Relaxed structures from a DFT study of an adatom of Ni on free-standing monolayer GeSe (puckered)

They can include metastable forms and reference structures, such as a clean host or a free molecule. Learned potentials proposed many of the starting structures, and made any amorphous part.

A slab (Ge50NiSe50, charge -1, net moment 1 μB), relaxed in r2SCAN+rVV10:
101
Lattice="18.8253 0 0 0 23.1651 0 0 0 19" pbc="T T F"
Se 1.956 21.248 7.428
Ge 18.789 18.43 7.556
Ge 3.751 13.814 7.678
Ge 7.5 13.826 7.71
Ge 11.277 13.879 7.745
Ge 15.034 13.895 7.748
Ge 18.817 13.856 7.708
Se 1.904 16.754 7.736
Ge 11.26 18.437 7.697
Ge 3.781 18.504 7.707
Ge 7.527 18.451 7.688
Ge 3.768 23.075 7.693
Ge 3.743 9.213 7.818
Ge 7.532 9.225 7.81
Ge 11.273 9.229 7.82
Ge 15.046 9.233 7.839
Ge 18.796 9.227 7.835
Se 5.622 12.079 7.845
Se 9.388 12.112 7.842
Se 5.642 16.735 7.8
Se 9.376 16.701 7.803
Se 13.133 16.716 7.772
Se 16.909 16.715 7.753
Ge 15.029 18.512 7.832
Se 16.935 21.421 7.777
Ge 7.56 23.138 7.815
Ge 7.506 4.567 7.925
Ge 11.314 4.579 7.948
Se 1.864 12.097 7.851
Se 13.168 12.146 7.888
Se 16.918 12.151 7.879
Se 5.684 21.401 7.852
Se 9.434 21.406 7.915
Ge 11.355 23.094 7.889
Ge 15.064 23.144 7.889
Ge 15.106 4.54 8.003
Ge 3.703 4.581 7.972
Ge 18.799 4.58 8.049
Se 1.846 7.499 8.014
Se 5.642 7.498 7.967
Se 9.406 7.489 8.004
Se 13.161 7.508 7.99
Se 16.921 7.504 8.04
Se 13.218 21.371 8.016
Se 5.601 2.863 8.082
Se 9.417 2.862 8.066
Se 13.196 2.859 8.142
Ge 0.113 22.945 8.14
Se 16.982 2.817 8.318
Se 1.831 2.875 8.294
Ge 1.722 20.784 9.846
Se 0.016 19.008 9.988
Se 0.013 14.472 10.135
Se 3.746 14.454 10.114
Se 7.514 19.022 10.143
Se 3.666 0.352 10.206
Se 7.521 9.875 10.243
Se 7.487 14.42 10.155
Se 11.275 14.456 10.173
Se 15.053 14.53 10.184
Ge 1.884 16.209 10.204
Ge 16.949 16.237 10.218
Se 11.242 18.965 10.162
Se 3.76 19.087 10.165
Ge 17.458 21.194 10.219
Se 7.524 0.466 10.29
Se 3.749 9.852 10.252
Se 11.276 9.89 10.251
Se 15.04 9.893 10.269
Se 18.803 9.892 10.265
Ge 1.877 11.604 10.323
Ge 5.632 11.589 10.316
Ge 9.396 11.629 10.309
Ge 13.151 11.627 10.347
Ge 16.921 11.629 10.343
Ge 9.388 16.142 10.271
Ge 5.623 16.177 10.251
Ge 13.19 16.309 10.253
Se 15.021 18.838 10.272
Ge 9.411 20.712 10.343
Ge 5.647 20.77 10.303
Se 11.281 0.471 10.355
Se 15.1 0.458 10.393
Se 7.509 5.206 10.357
Se 11.283 5.222 10.38
Se 3.777 5.313 10.391
Se 15.018 5.3 10.418
Ge 5.675 7.003 10.435
Ge 13.243 20.567 10.441
Ni 0.471 22.64 10.42
Ge 5.555 2.079 10.481
Ge 9.401 2.205 10.5
Se 18.808 5.278 10.463
Ge 9.389 6.932 10.468
Ge 1.879 7.019 10.488
Ge 13.127 7.003 10.456
Ge 16.912 7.013 10.514
Ge 13.188 2.153 10.572
Ge 2.143 2.421 10.76
Ge 16.671 2.474 10.794
Se 0.004 1.382 11.572

A slab (Ge50NiSe50, charge -2), relaxed in r2SCAN+rVV10:
101
Lattice="18.8253 0 0 0 23.1651 0 0 0 19" pbc="T T F"
Ge 7.523 13.83 7.446
Ge 11.305 13.83 7.446
Ge 7.562 18.406 7.443
Ge 11.267 18.406 7.443
Se 9.414 12.054 7.521
Ge 0.003 13.901 7.492
Ge 3.753 13.904 7.488
Ge 15.076 13.907 7.49
Se 5.688 16.694 7.499
Se 9.414 16.657 7.536
Se 13.141 16.694 7.5
Ge 0.002 18.583 7.488
Se 16.868 21.349 7.467
Se 1.958 21.352 7.473
Ge 0.002 9.227 7.637
Ge 3.747 9.222 7.618
Ge 15.082 9.223 7.617
Ge 7.526 9.262 7.598
Ge 11.303 9.262 7.599
Se 5.597 12.13 7.599
Se 13.232 12.132 7.597
Se 1.88 12.158 7.636
Se 16.949 12.16 7.636
Se 1.881 16.817 7.555
Se 16.95 16.815 7.554
Ge 3.806 18.528 7.626
Ge 15.024 18.526 7.625
Se 9.414 21.416 7.732
Ge 3.791 23.103 7.659
Ge 7.497 23.1 7.711
Ge 11.331 23.099 7.711
Ge 15.036 23.101 7.654
Ge 7.521 4.599 7.781
Ge 11.309 4.6 7.781
Se 1.866 7.5 7.849
Se 5.642 7.512 7.783
Se 9.415 7.545 7.798
Se 13.187 7.513 7.783
Se 16.963 7.5 7.849
Se 5.651 21.361 7.81
Se 13.177 21.358 7.808
Se 9.415 2.881 7.935
Ge 0.002 4.548 7.933
Ge 3.701 4.563 7.863
Ge 15.129 4.564 7.863
Ge -0.001 22.963 7.92
Se 5.633 2.899 7.982
Se 13.196 2.901 7.981
Se 1.85 2.838 8.23
Se 16.98 2.838 8.229
Se 7.52 14.373 9.871
Se 11.31 14.374 9.871
Se 0.003 14.497 9.913
Se 3.753 14.547 9.92
Se 15.076 14.548 9.922
Se 7.588 18.933 9.914
Se 11.241 18.933 9.914
Se 0 19.11 9.916
Se 3.757 9.906 10.034
Se 7.522 9.944 10.012
Se 11.307 9.945 10.013
Se 15.072 9.908 10.032
Ge 9.414 11.706 10.002
Ge 9.414 16.048 10
Ge 1.868 16.276 10.002
Ge 5.634 16.293 9.977
Ge 13.197 16.296 9.978
Ge 16.963 16.276 10.001
Ge 1.522 21.17 9.958
Ge 17.299 21.165 9.953
Se 0.002 9.935 10.054
Ge 1.89 11.659 10.099
Ge 5.638 11.659 10.069
Ge 13.192 11.662 10.067
Ge 16.939 11.66 10.098
Se 3.875 18.775 10.073
Se 14.952 18.772 10.072
Ge 9.414 20.661 10.138
Se 3.76 0.425 10.174
Se 15.069 0.425 10.169
Se 7.547 0.465 10.179
Se 11.283 0.464 10.179
Se 7.539 5.287 10.2
Se 11.291 5.288 10.2
Ge 5.621 20.538 10.232
Ge 13.208 20.537 10.23
Ni 18.821 22.86 10.191
Se 0.002 5.314 10.324
Se 3.796 5.348 10.264
Se 15.033 5.348 10.264
Ge 9.415 7.016 10.268
Ge 1.894 7.051 10.33
Ge 5.684 7.057 10.254
Ge 13.145 7.058 10.254
Ge 16.935 7.051 10.33
Ge 5.628 2.131 10.394
Ge 13.203 2.13 10.393
Ge 9.415 2.195 10.363
Ge 2.187 2.437 10.701
Ge 16.643 2.436 10.699
Se 0.003 1.496 11.557

A slab (Ge50NiSe50), relaxed in r2SCAN+rVV10:
101
Lattice="18.8253 0 0 0 23.1651 0 0 0 19" pbc="T T F"
Ge 7.531 4.59 8.149
Se 16.941 21.305 8.114
Ge 3.77 4.602 8.158
Ge 11.293 4.602 8.156
Ge 15.096 4.586 8.183
Ge 18.791 4.586 8.184
Ge 0.003 9.227 8.174
Ge 3.759 9.222 8.168
Ge 7.531 9.225 8.171
Ge 11.302 9.222 8.166
Ge 15.059 9.227 8.173
Ge 0 13.862 8.19
Ge 3.768 13.864 8.194
Ge 7.53 13.855 8.194
Ge 11.293 13.863 8.192
Ge 15.062 13.862 8.189
Ge 0.007 18.496 8.218
Ge 3.77 18.497 8.241
Ge 7.53 18.491 8.226
Ge 11.289 18.494 8.237
Ge 15.052 18.494 8.218
Ge 3.744 23.094 8.212
Ge 7.531 23.109 8.205
Ge 11.319 23.092 8.21
Se 1.874 2.876 8.263
Se 5.648 2.864 8.296
Se 9.415 2.864 8.295
Se 13.188 2.875 8.26
Se 1.878 7.49 8.307
Se 5.645 7.497 8.296
Se 9.417 7.497 8.295
Se 13.184 7.49 8.305
Se 16.944 7.505 8.305
Se 1.883 12.137 8.319
Se 5.645 12.127 8.315
Se 9.415 12.127 8.314
Se 13.178 12.138 8.317
Se 16.943 12.131 8.316
Se 1.89 16.759 8.337
Se 13.169 16.756 8.333
Se 16.943 16.775 8.342
Ge 15.066 23.117 8.271
Ge 18.822 23.119 8.271
Se 16.944 2.837 8.389
Se 5.652 16.763 8.355
Se 9.406 16.761 8.352
Se 1.876 21.357 8.408
Se 5.643 21.388 8.369
Se 9.419 21.387 8.367
Se 13.183 21.353 8.406
Ni 16.954 22.845 9.888
Se 3.768 0.605 10.647
Se 7.532 0.564 10.648
Se 11.296 0.603 10.645
Se -0.001 5.191 10.638
Se 3.764 5.175 10.62
Se 7.532 5.183 10.606
Se 11.299 5.175 10.619
Se 15.063 5.19 10.637
Se 0.002 9.81 10.631
Se 3.764 9.805 10.624
Se 7.531 9.804 10.628
Se 11.298 9.805 10.622
Se 15.059 9.811 10.629
Se -0.001 14.437 10.648
Se 15.062 14.437 10.648
Ge 1.921 2.375 10.719
Ge 13.145 2.369 10.715
Ge 5.65 6.906 10.749
Ge 9.413 6.907 10.748
Se 3.767 14.435 10.654
Se 7.53 14.419 10.653
Se 11.293 14.435 10.652
Se 11.274 19.047 10.701
Se 0.012 19.063 10.682
Se 3.784 19.052 10.704
Se 7.53 19.077 10.686
Se 15.045 19.057 10.682
Ge 5.666 2.307 10.759
Ge 9.399 2.305 10.758
Ge 1.884 6.911 10.764
Ge 13.178 6.911 10.762
Ge 16.943 6.92 10.763
Ge 1.886 11.535 10.771
Ge 5.647 11.531 10.767
Ge 9.414 11.531 10.766
Ge 13.175 11.536 10.77
Ge 16.943 11.537 10.769
Ge 1.884 16.161 10.787
Ge 5.654 16.155 10.804
Ge 9.406 16.155 10.802
Ge 13.176 16.161 10.785
Ge 16.943 16.163 10.793
Ge 16.938 20.715 10.803
Ge 1.9 20.796 10.849
Ge 5.649 20.798 10.826
Ge 9.413 20.797 10.824
Ge 13.158 20.791 10.847
Se 0.099 0.54 10.886
Se 14.964 0.528 10.873
Ge 16.939 2.219 10.884

A slab (Ge50NiSe50), relaxed in HSE06:
101
Lattice="18.9911 0 0 0 23.0254 0 0 0 19" pbc="T T F"
Ge 3.804 4.591 8.135
Ge 7.598 4.577 8.121
Ge 11.392 4.588 8.135
Ge 3.791 9.18 8.146
Ge 7.598 9.183 8.145
Ge 11.403 9.181 8.145
Se 1.89 2.865 8.223
Se 13.306 2.862 8.225
Ge 15.233 4.574 8.175
Ge 18.952 4.576 8.175
Se 5.695 7.452 8.248
Se 9.501 7.452 8.248
Ge 0.001 9.183 8.159
Ge 15.193 9.183 8.159
Ge -0.001 13.786 8.181
Ge 3.799 13.785 8.174
Ge 7.597 13.78 8.17
Ge 11.395 13.786 8.173
Ge 15.195 13.786 8.18
Ge 0.007 18.383 8.224
Ge 3.802 18.391 8.23
Ge 7.596 18.381 8.206
Ge 11.39 18.39 8.227
Ge 15.188 18.384 8.222
Se 17.09 21.184 8.178
Ge 3.774 22.955 8.2
Ge 7.596 22.972 8.184
Ge 11.416 22.953 8.196
Se 5.698 2.85 8.251
Se 9.497 2.849 8.251
Se 1.894 7.445 8.268
Se 13.3 7.446 8.267
Se 17.093 7.456 8.272
Se 5.695 12.048 8.27
Se 9.499 12.049 8.269
Se 1.898 12.056 8.281
Se 13.296 12.057 8.28
Se 17.093 12.052 8.284
Se 1.906 16.648 8.308
Se 13.289 16.649 8.306
Se 5.701 16.652 8.314
Se 9.49 16.651 8.312
Se 17.093 16.657 8.328
Se 5.691 21.247 8.336
Se 9.499 21.246 8.334
Ge 0.004 22.999 8.31
Ge 15.19 22.995 8.302
Se 17.093 2.825 8.382
Se 1.894 21.214 8.397
Se 13.296 21.212 8.387
Ni 17.105 22.761 9.945
Se 3.807 0.608 10.63
Se 7.597 0.561 10.623
Se 11.388 0.605 10.627
Se 3.799 5.147 10.599
Se 11.396 5.146 10.598
Se 0.004 5.164 10.627
Se 7.598 5.155 10.579
Se 15.19 5.165 10.626
Se 0.003 9.746 10.617
Se 3.799 9.741 10.603
Se 7.598 9.741 10.603
Se 11.395 9.742 10.602
Se 15.191 9.746 10.617
Se 0.002 14.333 10.643
Se 3.802 14.335 10.635
Se 7.597 14.32 10.63
Se 11.392 14.337 10.634
Se 15.191 14.334 10.642
Ge 5.72 2.309 10.714
Ge 9.476 2.307 10.714
Ge 1.953 2.392 10.68
Ge 13.245 2.384 10.682
Ge 1.905 6.888 10.726
Ge 5.703 6.882 10.702
Ge 9.494 6.881 10.702
Ge 13.29 6.888 10.725
Ge 17.092 6.893 10.73
Ge 1.904 11.473 10.734
Ge 5.698 11.472 10.723
Ge 9.496 11.473 10.723
Ge 13.29 11.474 10.734
Ge 17.092 11.474 10.738
Se 0.021 18.916 10.692
Se 3.826 18.918 10.695
Se 7.596 18.946 10.667
Se 11.368 18.918 10.691
Se 15.173 18.919 10.69
Ge 1.904 16.062 10.759
Ge 5.705 16.06 10.763
Ge 9.488 16.061 10.762
Ge 13.29 16.064 10.757
Ge 17.092 16.059 10.777
Ge 17.095 20.566 10.791
Ge 1.922 20.662 10.837
Ge 5.702 20.671 10.793
Ge 9.491 20.671 10.791
Ge 13.27 20.663 10.828
Se 0.129 0.537 10.879
Se 15.067 0.523 10.861
Ge 17.091 2.197 10.875

A slab (Ge50NiSe50, charge +2), relaxed in HSE06:
101
Lattice="18.9911 0 0 0 23.0254 0 0 0 19" pbc="T T F"
Ge 0.051 23.02 7.925
Se 1.969 21.248 8.024
Se 17.021 21.373 7.956
Ge 3.879 0.027 8.111
Ge 15.063 0.123 8.088
Ge 7.613 0.054 8.179
Ge 11.297 0.108 8.172
Se 13.203 21.401 8.211
Se 13.324 2.834 8.299
Se 9.468 2.946 8.322
Ge 0.007 4.614 8.342
Ge 3.79 4.646 8.331
Ge 15.227 4.6 8.296
Ge 3.802 18.35 8.273
Ge 7.602 18.357 8.276
Ge 11.392 18.37 8.264
Ge 15.204 18.425 8.263
Se 5.741 21.315 8.265
Se 9.482 21.343 8.344
Se 17.109 2.833 8.4
Se 1.906 2.879 8.411
Se 5.664 2.889 8.378
Ge 11.391 4.63 8.364
Ge 7.545 4.669 8.364
Ge 11.396 9.108 8.447
Ge -0.001 9.197 8.433
Ge 3.798 9.186 8.447
Ge 15.187 9.17 8.449
Ge 3.819 13.711 8.411
Ge 15.191 13.739 8.426
Ge 18.988 13.736 8.42
Ge 7.605 13.754 8.444
Ge 11.411 13.768 8.445
Ge 18.984 18.451 8.402
Se 5.705 7.429 8.537
Se 1.897 7.454 8.526
Se 17.095 7.45 8.521
Ge 7.636 9.107 8.46
Se 9.504 16.637 8.488
Se 1.879 16.692 8.525
Se 5.679 16.653 8.518
Se 13.345 16.712 8.544
Se 9.529 7.314 8.574
Se 13.299 7.4 8.555
Se 1.899 12.009 8.584
Se 5.73 11.991 8.591
Se 13.291 12.021 8.6
Se 17.089 12.012 8.591
Se 9.511 12.054 8.621
Se 17.09 16.731 8.554
Se 0.043 0.505 10.446
Ge 2.015 20.711 10.41
Ge 16.752 21.182 10.366
Se 15.292 0.319 10.643
Se 3.771 0.433 10.611
Se 7.584 0.602 10.657
Se 11.354 0.672 10.664
Ge 13.2 2.368 10.728
Se 7.593 19.054 10.71
Se 11.387 19.075 10.69
Se 3.831 19.168 10.743
Se 15.193 19.353 10.694
Ge 13.133 20.931 10.699
Ge 1.996 2.233 10.83
Ge 17.077 2.177 10.815
Ge 5.661 2.257 10.813
Ge 9.426 2.394 10.778
Se 0 5.096 10.807
Se 3.78 5.106 10.814
Se 15.226 5.062 10.777
Ge 9.479 20.784 10.818
Ge 5.801 20.877 10.751
Se 11.459 4.95 10.88
Se 7.566 5.058 10.868
Se -0.001 9.703 10.908
Se 3.804 9.699 10.919
Se 7.626 9.666 10.92
Se 11.398 9.681 10.905
Se 15.191 9.696 10.918
Se 3.803 14.341 10.861
Se 7.6 14.399 10.896
Se 11.419 14.419 10.896
Se 15.202 14.37 10.881
Se 18.987 14.386 10.875
Se 0.13 19.051 10.88
Ge 9.514 6.723 11.02
Ge 1.887 6.849 10.976
Ge 5.676 6.838 10.993
Ge 13.328 6.765 10.999
Ge 17.101 6.833 10.965
Ge 1.92 16.08 10.998
Ge 5.683 16.085 10.994
Ge 9.502 16.14 10.972
Ge 13.323 16.116 11.018
Ge 17.083 16.101 11.018
Ge 1.899 11.434 11.052
Ge 5.723 11.41 11.054
Ge 9.513 11.414 11.075
Ge 13.29 11.423 11.06
Ge 17.089 11.432 11.057
Ni 18.912 21.335 11.05

A slab (Ge50NiSe50, charge +2), relaxed in HSE06:
101
Lattice="18.9911 0 0 0 23.0254 0 0 0 19" pbc="T T F"
Se 1.969 21.359 7.939
Ge 18.937 23.01 7.92
Se 17.022 21.237 8.021
Ge 15.112 0.018 8.109
Ge 3.929 0.111 8.076
Ge 11.378 0.043 8.178
Ge 7.693 0.091 8.167
Ge 3.785 18.4 8.249
Se 5.784 21.384 8.199
Se 5.667 2.817 8.31
Se 9.519 2.93 8.33
Ge 3.769 4.589 8.301
Ge 15.2 4.633 8.336
Ge 18.984 4.604 8.349
Ge 11.389 18.342 8.272
Ge 15.189 18.34 8.272
Ge 7.598 18.352 8.255
Se 9.51 21.329 8.335
Se 13.251 21.304 8.262
Se 1.884 2.825 8.401
Se 13.326 2.876 8.38
Se 17.087 2.865 8.415
Ge 7.599 4.618 8.37
Ge 11.443 4.654 8.369
Ge 0.001 9.177 8.442
Ge 0.001 13.722 8.426
Ge 3.798 13.725 8.43
Ge 11.389 13.742 8.448
Ge 15.175 13.699 8.418
Ge 7.581 13.753 8.447
Ge 0.005 18.438 8.399
Se 1.898 7.433 8.53
Se 17.095 7.433 8.537
Ge 7.598 9.103 8.454
Ge 11.359 9.097 8.468
Ge 3.804 9.157 8.455
Ge 15.192 9.166 8.456
Se 9.488 16.621 8.485
Se 13.314 16.642 8.518
Se 1.896 16.713 8.547
Se 5.646 16.693 8.538
Se 17.111 16.682 8.525
Se 9.465 7.311 8.581
Se 5.694 7.395 8.56
Se 13.287 7.411 8.55
Se 1.899 12 8.599
Se 5.699 12.008 8.604
Se 9.482 12.042 8.624
Se 13.266 11.981 8.598
Se 17.093 11.996 8.595
Ge 2.236 21.157 10.344
Se 18.954 0.495 10.442
Ge 16.976 20.702 10.409
Se 3.698 0.306 10.628
Se 15.222 0.419 10.609
Se 7.632 0.642 10.66
Se 11.403 0.587 10.658
Ge 5.772 2.321 10.732
Se 11.396 19.043 10.704
Se 7.599 19.065 10.679
Se 15.16 19.158 10.742
Se 3.793 19.334 10.678
Ge 5.853 20.918 10.688
Ge 13.189 20.866 10.748
Ge 1.916 2.168 10.814
Ge 13.327 2.243 10.814
Ge 16.998 2.218 10.832
Ge 9.558 2.374 10.784
Se 3.771 5.05 10.781
Se 0.004 5.077 10.815
Se 15.211 5.083 10.821
Ge 9.509 20.773 10.809
Se 7.537 4.95 10.88
Se 11.421 5.039 10.871
Se 0.001 9.686 10.915
Se 3.8 9.684 10.924
Se 7.595 9.673 10.914
Se 11.367 9.658 10.928
Se 15.187 9.684 10.927
Se 15.188 14.335 10.867
Se 0.003 14.379 10.879
Se 3.789 14.36 10.883
Se 7.573 14.408 10.897
Se 11.391 14.392 10.899
Se 18.871 19.043 10.878
Ge 9.477 6.716 11.028
Ge 1.894 6.816 10.974
Ge 5.667 6.758 11.004
Ge 13.312 6.814 11.006
Ge 17.105 6.827 10.986
Ge 1.907 16.092 11.015
Ge 5.668 16.105 11.014
Ge 9.488 16.132 10.97
Ge 13.307 16.078 10.994
Ge 17.07 16.073 11
Ni 0.081 21.325 11.041
Ge 1.9 11.418 11.065
Ge 5.701 11.411 11.065
Ge 9.481 11.405 11.08
Ge 13.271 11.398 11.061
Ge 17.092 11.417 11.063

A slab (Ge50NiSe50, charge +1, net moment 1 μB), relaxed in HSE06:
101
Lattice="18.9911 0 0 0 23.0254 0 0 0 19" pbc="T T F"
Ge 3.862 0.042 7.904
Ge 7.632 0.041 7.914
Ge 11.366 0.042 7.913
Ge 15.133 0.045 7.901
Ge 7.606 18.394 7.948
Ge 11.393 18.395 7.948
Se 1.948 21.286 7.931
Se 17.05 21.288 7.925
Ge 0.004 23.006 7.871
Se 9.499 2.906 8.045
Ge 0.004 4.606 8.001
Ge 3.799 4.612 7.974
Ge 7.594 4.634 7.965
Ge 11.404 4.632 7.966
Ge 15.201 4.61 7.975
Ge 0.004 9.192 8.014
Ge 3.793 9.194 8.008
Ge 7.596 9.188 7.999
Ge 11.401 9.187 7.999
Ge 15.205 9.193 8.009
Ge 0.003 13.799 8.023
Ge 3.793 13.79 8.01
Ge 7.596 13.791 8.007
Ge 11.402 13.791 8.006
Ge 15.205 13.789 8.009
Ge 3.816 18.407 7.969
Ge 15.183 18.407 7.965
Se 5.734 21.326 8.029
Se 9.499 21.315 8.044
Se 13.264 21.328 8.024
Se 1.902 2.861 8.108
Se 5.698 2.878 8.057
Se 13.301 2.876 8.057
Se 17.097 2.859 8.109
Se 1.899 7.457 8.13
Se 5.693 7.46 8.117
Se 9.499 7.453 8.11
Se 13.305 7.459 8.117
Se 17.099 7.457 8.129
Se 5.695 12.066 8.139
Se 9.499 12.07 8.142
Se 13.304 12.066 8.14
Se 5.693 16.678 8.127
Se 9.499 16.667 8.11
Se 13.306 16.68 8.128
Ge 0.003 18.508 8.11
Se 1.893 12.068 8.157
Se 17.105 12.067 8.157
Se 1.885 16.749 8.181
Se 17.114 16.749 8.181
Se 0.004 0.614 10.348
Ge 2.096 20.796 10.344
Ge 16.891 20.808 10.335
Se 3.821 0.536 10.382
Se 15.178 0.532 10.382
Se 7.618 0.596 10.381
Se 11.381 0.595 10.38
Se 3.8 5.14 10.44
Se 7.595 5.145 10.436
Se 11.403 5.144 10.437
Se 15.198 5.14 10.44
Se 7.614 19.023 10.395
Se 11.386 19.025 10.395
Se 3.858 19.078 10.435
Se 15.14 19.086 10.43
Ge 5.726 2.31 10.508
Ge 9.5 2.347 10.501
Ge 13.274 2.307 10.508
Se 0.004 5.144 10.457
Se 0.004 9.746 10.478
Se 7.599 9.747 10.46
Se 11.399 9.747 10.46
Se 3.8 9.752 10.47
Se 15.198 9.751 10.47
Se 0.003 14.402 10.485
Se 3.799 14.378 10.468
Se 7.599 14.383 10.467
Se 11.4 14.383 10.466
Se 15.199 14.377 10.468
Ge 5.796 20.811 10.497
Ge 9.499 20.758 10.508
Ge 13.201 20.816 10.493
Ge 1.988 2.312 10.552
Ge 17.011 2.31 10.552
Ge 1.904 6.879 10.584
Ge 5.699 6.881 10.572
Ge 9.498 6.878 10.566
Ge 13.299 6.88 10.571
Ge 17.095 6.879 10.583
Ge 1.9 11.477 10.614
Ge 5.7 11.48 10.597
Ge 9.499 11.475 10.598
Ge 13.298 11.479 10.597
Ge 17.098 11.477 10.614
Ge 1.911 16.111 10.633
Ge 5.701 16.097 10.589
Ge 9.499 16.112 10.577
Ge 13.297 16.096 10.59
Ge 17.086 16.11 10.634
Se 0.007 19.05 10.597
Ni 18.987 21.437 11.129

A slab (Ge50NiSe50, charge +1, net moment 1 μB), relaxed in HSE06:
101
Lattice="18.9911 0 0 0 23.0254 0 0 0 19" pbc="T T F"
Ge 3.862 0.019 7.904
Ge 7.627 0.018 7.917
Ge 11.362 0.019 7.917
Ge 15.128 0.02 7.904
Ge 7.601 18.365 7.943
Ge 11.389 18.366 7.942
Se 1.945 21.264 7.925
Se 17.046 21.265 7.924
Ge 0.001 22.984 7.876
Ge 0 4.582 8.017
Ge 3.796 4.59 7.991
Ge 7.591 4.613 7.983
Ge 11.399 4.612 7.984
Ge 15.195 4.589 7.99
Ge -0.001 9.167 8.033
Ge 3.789 9.168 8.028
Ge 7.593 9.162 8.017
Ge 11.398 9.162 8.017
Ge 15.201 9.168 8.027
Ge -0.001 13.771 8.028
Ge 3.789 13.76 8.015
Ge 7.592 13.762 8.013
Ge 11.399 13.762 8.012
Ge 15.202 13.76 8.015
Ge 3.812 18.381 7.962
Ge 15.178 18.381 7.961
Se 5.732 21.303 8.026
Se 9.495 21.293 8.043
Se 13.258 21.304 8.025
Se 1.898 2.837 8.118
Se 17.092 2.836 8.118
Se 5.694 2.856 8.069
Se 9.495 2.886 8.057
Se 13.296 2.855 8.069
Se 1.895 7.431 8.149
Se 5.689 7.434 8.136
Se 9.495 7.426 8.13
Se 13.301 7.434 8.136
Se 17.095 7.431 8.149
Se 9.495 16.638 8.106
Se 5.689 16.651 8.122
Se 13.301 16.653 8.123
Ge 0 18.483 8.106
Se 1.888 12.039 8.169
Se 5.69 12.036 8.15
Se 9.495 12.041 8.152
Se 13.3 12.037 8.15
Se 17.101 12.039 8.168
Se 1.881 16.724 8.178
Se 17.109 16.724 8.178
Ge 2.1 20.773 10.336
Ge 16.887 20.779 10.334
Se 3.816 0.504 10.385
Se 15.174 0.503 10.386
Se 0 0.585 10.354
Se 7.614 0.567 10.385
Se 11.376 0.567 10.385
Se 7.61 18.995 10.39
Se 11.38 18.996 10.39
Se 3.856 19.053 10.429
Se 15.135 19.056 10.428
Ge 5.721 2.279 10.518
Ge 9.494 2.319 10.512
Ge 13.269 2.278 10.517
Se -0.001 5.115 10.474
Se 3.796 5.113 10.457
Se 7.591 5.119 10.456
Se 11.399 5.118 10.456
Se 15.194 5.112 10.457
Se -0.001 9.724 10.495
Se 3.796 9.729 10.488
Se 7.595 9.725 10.478
Se 11.396 9.725 10.478
Se 15.195 9.729 10.488
Se -0.001 14.384 10.488
Se 3.795 14.357 10.47
Se 7.594 14.361 10.47
Se 11.396 14.361 10.47
Se 15.195 14.357 10.47
Ge 9.495 20.729 10.505
Ge 5.793 20.784 10.494
Ge 13.196 20.786 10.493
Ge 1.985 2.281 10.56
Ge 17.006 2.281 10.559
Ge 1.9 6.851 10.602
Ge 5.695 6.855 10.59
Ge 9.495 6.852 10.586
Ge 13.296 6.854 10.589
Ge 17.09 6.851 10.602
Ge 1.896 11.455 10.627
Ge 5.696 11.457 10.61
Ge 9.495 11.453 10.61
Ge 13.294 11.457 10.61
Ge 17.094 11.455 10.627
Ge 1.908 16.092 10.632
Ge 5.696 16.076 10.586
Ge 9.495 16.091 10.575
Ge 13.294 16.076 10.586
Ge 17.082 16.092 10.632
Se 0.001 19.022 10.591
Ni 18.989 21.404 11.124

A slab (Ge50NiSe50), relaxed in HSE06:
101
Lattice="18.9911 0 0 0 23.0254 0 0 0 19" pbc="T T F"
Se 1.984 21.018 7.456
Ge 18.937 18.212 7.704
Ge 3.817 18.309 7.805
Ge 3.79 22.904 7.818
Ge 3.801 13.664 7.878
Ge 7.587 13.726 7.945
Ge 18.974 13.721 7.933
Se 1.924 16.574 7.918
Ge 7.601 18.375 7.918
Ge 7.674 0.032 8.037
Ge 11.385 13.8 8.003
Ge 15.15 13.783 7.999
Se 17.042 16.543 7.967
Se 5.708 16.624 8.031
Se 9.473 16.64 8.044
Se 13.274 16.645 8.036
Ge 11.386 18.375 7.963
Se 5.764 21.3 7.964
Ge 7.623 9.147 8.056
Ge 11.361 9.125 8.081
Ge 3.794 9.168 8.058
Ge 15.158 9.16 8.104
Ge 18.95 9.171 8.076
Se 1.884 11.962 8.057
Se 5.708 11.955 8.058
Se 9.491 12.034 8.102
Se 17.049 12.032 8.109
Ge 15.184 18.411 8.086
Ge 7.549 4.519 8.184
Ge 15.216 4.549 8.244
Ge 3.763 4.612 8.188
Ge 11.407 4.552 8.211
Se 5.708 7.444 8.192
Se 13.267 7.412 8.241
Se 1.87 7.45 8.217
Se 13.264 12.044 8.153
Se 9.552 21.315 8.154
Ge 11.497 23.015 8.177
Ge 15.256 0.101 8.3
Se 5.611 2.803 8.312
Se 9.486 2.825 8.288
Ge 18.954 4.646 8.269
Se 9.485 7.373 8.251
Se 17.056 7.437 8.276
Se 13.411 21.318 8.318
Se 17.234 21.435 8.314
Se 13.316 2.824 8.376
Se 1.848 2.936 8.423
Ge 0.298 22.848 8.401
Se 17.134 2.838 8.469
Ge 1.83 20.449 9.811
Se 0.081 18.811 10.158
Se 3.567 0.244 10.341
Se 3.799 14.29 10.32
Se 3.766 19.051 10.273
Se 0.023 14.328 10.368
Se 7.567 14.331 10.397
Se 11.375 14.404 10.434
Se 15.185 14.412 10.442
Ge 1.92 16.032 10.409
Ge 17.096 16.102 10.44
Se 11.366 18.877 10.429
Se 7.553 18.969 10.368
Ge 5.719 20.774 10.418
Se 7.549 0.45 10.528
Se 3.796 9.768 10.501
Se 7.605 9.782 10.495
Se 11.367 9.777 10.517
Se 15.161 9.799 10.54
Se 18.967 9.801 10.513
Ge 1.896 11.516 10.54
Ge 5.702 11.502 10.539
Ge 5.676 16.027 10.482
Ge 9.475 16.091 10.511
Ge 13.315 16.216 10.514
Se 15.228 18.759 10.524
Se 11.372 0.51 10.645
Se 7.549 5.128 10.618
Se 3.809 5.29 10.618
Ge 9.489 11.531 10.571
Ge 13.251 11.523 10.613
Ge 17.064 11.537 10.58
Ge 9.513 20.636 10.583
Ni 1.02 22.398 10.615
Ge 5.526 2.017 10.689
Ge 9.458 2.223 10.73
Se 11.371 5.139 10.655
Se 15.154 5.232 10.68
Se -0.002 5.252 10.704
Ge 9.455 6.851 10.718
Ge 13.235 6.929 10.711
Ge 1.904 7.01 10.696
Ge 5.728 6.969 10.663
Ge 13.415 20.464 10.723
Ge 17.921 21.103 10.69
Se 15.229 0.567 10.765
Ge 13.267 2.242 10.835
Ge 17.057 6.971 10.754
Ge 2.131 2.438 10.871
Ge 16.917 2.528 10.956
Se 0.046 1.213 11.544
